{"formula": "lead(II) sulfide (PbS)", "case": "2D form, on the lattice of PbSe", "xc": "GGA-PBEsol", "mean distance to the nearest neighbour [Å]": 2.633, "height between the outermost atoms [Å]": 2.697, "mean distance from the S site to its 5 nearest neighbours [Å]": 2.973}
{"formula": "InGaAlN3", "sg": "Cm", "case": "-2.4% biaxial strain in the (010) plane", "xc": "r2SCAN+rVV10", "calculated smallest direct gap [eV]": 1.836}
{"formula": "Ta2Nb3N5", "sg": "C2/m", "xc": "SevenNet-l3i5 (machine-learned potential)", "bulk modulus [GPa]": 277}
{"formula": "Ruddlesden-Popper Sr2HfO4", "case": "+2% uniaxial strain along [100]", "xc": "GGA-PBE", "calculated band gap [eV]": 3.59}
{"formula": "Li3In", "sg": "Fm-3m, No. 225", "xc": "GGA-PBE", "density of states within about 0.2 eV of the Fermi level [states/eV per atom]": 0.403, "mean Fermi velocity [10⁵ m/s]": 8.444, "shear modulus (Hill average) [GPa]": 14.42, "Young's modulus (Hill average) [GPa]": 36.23, "elastic constant C11 [GPa]": 32.27, "elastic constant C12 [GPa]": 21.06}
{"formula": "zincblende aluminium phosphide", "sg": "F-43m, No. 216", "case": "-0.8% biaxial strain in the (111) plane", "xc": "WC", "mean electron effective mass [m_e]": 0.32}
{"formula": "HfPdAl", "sg": "F-43m, No. 216", "xc": "PET-OMat-S (machine-learned potential)", "lowest optical phonon at the zone centre (negative if imaginary) [cm⁻¹]": 154.2}
{"formula": "CoAg3", "sg": "Pmmm", "xc": "r²SCAN", "density of states within about 0.2 eV of the Fermi level [states/eV per atom]": 0.494, "spin polarisation near the Fermi level [%]": -46.44, "largest spin moment on one atom [μB]": 2.077}